Calculated properties

optB88-vdW//rev-vdW-DF2 gives Rh(Me-amd)(CO)2 adsorbed on Rh(111) precovered with 15.9 Zn per nm² (1.57 nm² cell, Me-amd: N,N'-dimethylacetamidinate) (remark: the same calculation in rev-vdW-DF2 missed its lab check on clean surfaces; a ligand is bound by another atom than usual) a weakening of adsorption relative to the clean surface (positive if weaker) of 2.06 eV.

DFT-r2SCAN gives an O atom (bonded to 2 In and 1 Ga; 3.65 Å from the defect) at an O vacancy holding two H (charge +2; as one H on metal and a hydroxyl; the missing O was bonded to 2 In and 1 Ga; nearest metals Ga at 1.8 Å, In at 2.3 Å, In at 2.9 Å, In at 3.7 Å and Ga at 3.7 Å) in indium gallium oxide (amorphous, 1 In per 1 Ga) (remark: not checked against measurements; a learned potential made the glass; without the cell's charged background, about 0.2 eV higher per unit of positive charge; with the core hole its sign may differ) an initial-state contribution to the O 1s binding energy shift from the average over O atoms in the defect-free film of -0.15 eV and an initial-state contribution to the O 1s binding energy shift, referenced to the same atom with no defect present of 0.02 eV.

DFT-HSE06 predicts that P42/nmc HfO2 containing 6.25 cation% Al, 6.25 cation% Gd and compensating vacancies on 3.12% of O sites (stress-free, one quasi-random Hf28Al2Gd2O62 cell) (remark: not checked against measurements; the tetragonal cell is distorted, and is tetragonal only on average) has a ⟨ε∞⟩ of 4.28.

r²SCAN+rVV10 gives EtSH adsorbed on chlorinated α-Al2O3(0001), with 5.1 terminal Cl and 5.1 bridging OH per nm² (coverage 0.73 per nm², intact) a distortion energy of the surface on adsorption of 0.42 eV, an adsorbate deformation energy of 0.01 eV, an interaction energy between the distorted adsorbate and distorted surface of -1.05 eV and a dispersion component of the adsorption energy from the nonlocal correlation functional of -0.32 eV.